Computed values

alpha-Al2O3 (R-3c), Li on Al's site, charge -2 by GGA-PBEsol => minimum principal value of the onsite force-constant tensor Φii of the lithium atom 4.1 eV/Å², on-site force constant of Li along the intermediate principal axis 6.5 eV/Å², Li self-force constant along the stiffest principal axis 6.5 eV/Å²
m-HfO2, Li interstitial, charge state +1 by HSE (remark: rough, as an atom is too loosely held to be harmonic) => minimum principal value of the onsite force-constant tensor Φii of the lithium atom 1.6 eV/Å², on-site force constant of Li along the intermediate principal axis 6.9 eV/Å², Li self-force constant along the stiffest principal axis 13.5 eV/Å²
InP, Li substitutional on In, charge state -2 by r²SCAN => direction-independent on-site spring constant k of lithium 3.7 eV/Å²
zinc-blende InAs (F-43m), interstitial Li, charge +1 by r²SCAN (remark: the host's gap nearly or wholly closes in this functional) => direction-independent on-site spring constant k of lithium 2.2 eV/Å²